Calculated properties

Calculations on C3In3Sc (#194) with PET-OMat-S (machine-learned potential) yield an E_form of 0.54 eV atom⁻¹. Calculations on Al6Co (#139) with PBEsol yield an E_form of -0.18 eV atom⁻¹. Calculations on Ga3InS4 (#156) with vdW-DF-cx (remark: doubtful: it includes the strain energy of another functional's geometry) yield an E_form of -0.77 eV atom⁻¹. Calculations on O3ScY (#156) with PBEsol yield an E_form of -3.58 eV atom⁻¹. Calculations on Re2SSe3 (#156) with r²SCAN (remark: doubtful: it includes the strain energy of another functional's geometry) yield an E_form of -0.14 eV atom⁻¹. Calculations on Fe6GaSn (#187) with PBEsol (remark: doubtful: it includes the strain energy of another functional's geometry) yield an E_form of -0.03 eV atom⁻¹. Calculations on Ni3Sb2Sn2 (#12) with PBEsol (remark: doubtful: it includes the strain energy of another functional's geometry) yield an E_form of -0.24 eV atom⁻¹. Calculations on BaSrHf2O6 (Amm2) with PBE (remark: doubtful: it includes the strain energy of another functional's geometry) yield an E_form of -3.24 eV atom⁻¹. Calculations on As3Ga5P2 (#160) with SevenNet-0 (machine-learned potential) yield an E_form of -0.38 eV atom⁻¹. Calculations on WRhCd2 (Fm-3m) with PBEsol yield an E_form of 0.67 eV atom⁻¹. Calculations on CrMo2N4V (#187) with PBEsol yield an E_form of -0.84 eV atom⁻¹. Calculations on HfO8Si2Sn (#3) with SevenNet-l3i5 (machine-learned potential) yield an E_form of -2.44 eV atom⁻¹.